{"compound": "magnesium beryllium bromide Mg2BeBr6", "space_group": "P-31m", "method": "rev-vdW-DF2", "average volume per atom [Å³ per atom]": 25.1}
{"compound": "beryllium palladium sulfide BePdS2", "space_group": "P-4m2", "method": "Boltzmann equation in r2SCAN", "Tr(κ_L)/3 (r2SCAN, T = 300 K) [W/(m K)]": 30.6}
{"compound": "Mo2Se3S", "space_group": "P-6m2", "method": "r2SCAN+rVV10", "average volume per atom [Å³ per atom]": 21.9}
{"compound": "Li2SrSnS4", "space_group": "I-42m", "method": "GGA-PBEsol", "magnetization M [Bohr magnetons per atom]": 0.00}
{"compound": "AgBiSCl2", "space_group": "Cmcm", "method": "HSE06", "calculated E_gap [eV]": 2.05}
{"compound": "kesterite Ag2ZnGeSe4", "method": "r2SCAN+rVV10", "m_e* [m_0]": 0.11}
{"compound": "Nb2S2IBr", "space_group": "Imm2", "method": "r2SCAN+rVV10", "calculated Kane energy at the minimum direct band gap [eV]": 0.11}
{"compound": "demicheleite-(I) (BiSI)", "method": "r2SCAN+D4", "minimum energy spacing between the highest and second-highest valence bands near the band edge [eV]": 0.00, "effective hole mass m_h* along the direction of smallest mass [m_0]": 0.98, "effective hole mass m_h* along the direction of largest mass [m_0]": 1.93, "vertical energy spacing from the valence band edge to the next band below [eV]": 0.12}
{"compound": "aluminum niobium oxide AlNbO3", "space_group": "P-6m2", "system": "temperature: 300, grain: 20", "method": "Boltzmann equation in r2SCAN", "mean κ_lat at T = 300 K obtained by solving the phonon Boltzmann equation with r2SCAN force constants [W/(m K)]": 42.70, "r2SCAN κ_ph at 300 K for a crystallite size of 20 nm [W/(m K)]": 11.6}
{"compound": "ThSbTe", "space_group": "P4/nmm", "method": "r²SCAN", "ρ(300 K) [micro-ohm cm]": 30.4}
{"compound": "cesium titanium arsenide Cs2TiAs2", "space_group": "Ibam", "method": "r²SCAN", "optical permittivity ε_opt": 8.05}
{"compound": "barium lanthanum platinum antimonide BaLaPt2Sb2", "space_group": "P-3m1", "method": "r²SCAN", "average volume per atom [Å³ per atom]": 27.8}
{"compound": "LiBePdBr5", "space_group": "C2/m", "method": "r2SCAN+rVV10", "formation enthalpy [eV/atom]": -0.98}
{"compound": "Cs2GeSbAs", "space_group": "Ima2", "method": "r2SCAN+rVV10", "formation enthalpy [eV/atom]": -0.50}
{"compound": "Li-Al compound LiAl5", "space_group": "Cmmm", "method": "r²SCAN", "average volume per atom [Å³ per atom]": 16.0}
{"compound": "Mg-Ti-Rh-Sn compound MgTi2Rh2Sn2", "space_group": "I-42d", "method": "an independent-particle absorption spectrum (r2SCAN, shifted to HSE06's gap)", "remark": "by direct transitions alone, 0.28 eV above the indirect gap", "photon energy at which the absorption coefficient reaches 1 μm⁻¹ [eV]": 1.42}
{"compound": "lithium barium phosphide LiBaP", "space_group": "P-6m2", "method": "r²SCAN", "calculated E_gap [eV]": 1.06}
{"compound": "lead fluoride PbF2", "space_group": "Fm-3m", "method": "HSE06", "calculated minimum direct energy gap [eV]": 5.85, "experiment": "band gap 5.0 eV (CaF2 type, approximate)"}
{"compound": "rubidium copper oxide RbCuO", "space_group": "Cmcm", "method": "HSE06", "calculated minimum direct energy gap [eV]": 2.37}
{"compound": "radium palladium phosphide RaPd2P2", "space_group": "P4/mmm", "method": "r²SCAN", "ρ(300 K) [micro-ohm cm]": 19.9}
{"compound": "AlO(OH)", "space_group": "Pmn21", "method": "GLLB-SC", "electronic band gap (DFT, GLLB-SC) [eV]": 9.53}
{"compound": "MoI2F6", "space_group": "Cmmm", "method": "optB86b-vdW", "calculated E_gap [eV]": 0.00}
{"compound": "La2Cd3Sn3O12", "space_group": "P1", "method": "r²SCAN", "m_e* [m_0]": 0.31}
{"compound": "LaCuOS", "space_group": "P4/nmm", "method": "r2SCAN+rVV10", "magnetization M [Bohr magnetons per atom]": 0.00}
{"compound": "K2NiF4-type Ba2SnO4", "method": "r²SCAN", "effective hole mass m_h* along the direction of largest mass [m_0]": 2.66, "vertical energy spacing from the valence band edge to the next band below [eV]": 0.73, "closest approach in energy of the next band to the lowest conduction band in the vicinity of the CBM [eV]": 1.11, "minimum energy spacing between the highest and second-highest valence bands near the band edge [eV]": 0.15}
{"compound": "lutetium platinum silicide LuPtSi", "space_group": "F-43m", "method": "r²SCAN", "formation enthalpy [eV/atom]": -0.97}
{"compound": "Hg2SnF6", "space_group": "P-1", "method": "r2SCAN+rVV10", "crystal density [g/cm³]": 7.33, "atomization energy per atom [eV/atom]": 3.30}
{"compound": "YPaC2", "space_group": "R-3m", "method": "r²SCAN", "magnetization M [Bohr magnetons per atom]": 0.00}
{"compound": "lanthanum bismuth sulfide La4Bi2S9", "space_group": "Pnma", "method": "r2SCAN+rVV10", "frequency of the lowest Γ-point optical mode [1/cm]": 23, "highest phonon frequency at Γ with the non-analytical term correction [1/cm]": 327, "mean polar phonon frequency [1/cm]": 127}
{"compound": "TlIF4", "space_group": "Immm", "method": "HSE06", "calculated minimum direct energy gap [eV]": 3.70}
{"compound": "Ga2HTe2Cl", "space_group": "Cm", "method": "HSE06 with spin-orbit coupling", "energy gap E_g from the HSE06 hybrid functional with spin–orbit interaction [eV]": 2.72, "HSE06 spin-splitting energy ΔE at the VBM [meV]": 23, "HSE06 Rashba coefficient α_R at the VBM [eV Å]": 0.40, "uniaxial share of the spin texture around the valence band maximum, calculated with HSE06 [%]": 84, "overall proportion of VBM spin polarization along one axis from HSE06 [%]": 72, "HSE06 spin-splitting energy ΔE at the CBM [meV]": 21}
{"compound": "ScNi2Cu2", "space_group": "I4/mmm", "method": "r²SCAN", "formation enthalpy [eV/atom]": -0.14}